Calculated properties

When the Be–H complex (Be_Al–H_i) in cubic aluminium arsenide (charge 0, C3v symmetry, local vibrational mode: the 3rd highest of 5, a bend or wag of H across its bonds to As and Be, 2-fold degenerate) is calculated with r2SCAN (remark: may lie within the host's longitudinal optical band), the proportion of the vibrational mode's kinetic energy localised on the hydrogen of the defect is 0.45, the squared amplitude of the normalised mass-weighted eigenvector on a nearby Al atom (highest value among 3 such atoms) is 0.11, the modal KE fraction (nearby Al, 2nd highest value of 3) is 0.10, the normalised kinetic energy distribution (KED) weight of the Al atom contributing 3rd most to the mode out of 3 nearby is 0.10, the proportion of the vibrational mode's kinetic energy localised on the beryllium of the defect is 0.04 and the normalized kinetic energy distribution (KED) weight in the mode for a neighboring As atom 1.52 Å away from the defect's H is 0.03. We ran r2SCAN on an interstitial N atom (N_i) in 3C-carborundum (3C polytype, charge 0, C2v symmetry, local vibrational mode: the highest of 4, mainly a stretch of C-N) and found that its mode KE fraction on one C (1.39 Å from defect N) is 0.53, its proportion of the vibrational mode's kinetic energy localised on the nitrogen of the defect is 0.46 and its angle between ⟨100⟩ and the displacement of the defect N atom is 2 °. We ran r2SCAN on the P–Ga complex (P_N–Ga_i) in wurtzite gallium mononitride in P6_3mc, No. 186 (charge +3, Cs symmetry, local vibrational mode: the highest of 3, mainly a stretch of Ga-P, in a phonon gap) and found that its proportion of the vibrational mode's kinetic energy localised on the phosphorus of the defect is 0.73, its mode KE fraction on one Ga (2.23 Å from defect P) is 0.15, its mode KE fraction on one Ga (2.25 Å from defect P) is 0.02 and its angle between the c axis and the displacement of the defect P atom is 70 °. When the Si–Si complex (Si_Ge–Si_Ge) in α-quartz germanium(IV) oxide in P3_121, No. 152 (charge 0, C1 symmetry, local vibrational mode: the 9th highest of 16, in a phonon gap) is calculated with r2SCAN, the fractional contribution to the mode's kinetic energy from the defect's other silicon atom is 0.29, the fractional contribution to the mode's kinetic energy from the largest contributor of 3 oxygen atoms 1.63 Å from the defect's silicon is 0.21, the fraction of the mode's kinetic energy on an O atom 1.63 Å from the defect's Si (2nd largest fraction among 3 such atoms) is 0.09, the mode kinetic energy fraction on the larger contributor of 2 nearby Ge atoms is 0.07, the fraction of the mode's kinetic energy on one of the two Si atoms of the defect is 0.07 and the fractional contribution of a nearby germanium atom to the kinetic energy of the mode (lesser of 2 such contributions) is 0.05.